DFT results

| Crystal | Symmetry | Theory | Result |
|---|---|---|---|
| tetragonal ScTi₃Ir₄ | P4/mmm, no. 123 | r2SCAN | interband contribution to ε2 at 0.5 eV 21; interband contribution to ε2 at 0.75 eV 18; interband contribution to ε2 at 1 eV 21; interband contribution to ε2 at 1.25 eV 20; interband contribution to ε2 at 1.5 eV 21; interband contribution to ε2 at 2 eV 29 |
| CuCoIrS4 | Imma | r2SCAN | interband contribution to ε2 at 3 eV 9.0; interband contribution to ε2 at 5 eV 5.3 |
| tetragonal YCuGa₂Al | I4̄m2, no. 119 | r2SCAN | interband contribution to ε2 at 0.5 eV 45; interband contribution to ε2 at 0.75 eV 32; interband contribution to ε2 at 1 eV 30; interband contribution to ε2 at 1.25 eV 25; interband contribution to ε2 at 1.5 eV 25; interband contribution to ε2 at 2 eV 21 |
| tetragonal Hf₄MnPd | P4/mmm, no. 123 | r2SCAN | interband contribution to ε2 at 0.5 eV 65; interband contribution to ε2 at 0.75 eV 44; interband contribution to ε2 at 1 eV 36; interband contribution to ε2 at 1.25 eV 32; interband contribution to ε2 at 1.5 eV 24; interband contribution to ε2 at 2 eV 21 |